First-principles data

crystal & space group & theory & ΔE$_{mix}$ vs. Fmm2 Ga$_{3}$AlP$_{2}$As$_{2}$ and Fmm2 In$_{3}$AlP$_{2}$As$_{2}$ [meV per atom] \\
\hline
ordered In$_{0.25}$Ga$_{0.5}$Al$_{0.25}$P$_{0.5}$As$_{0.5}$ & Fmm2 & r2SCANh & 10.29 \\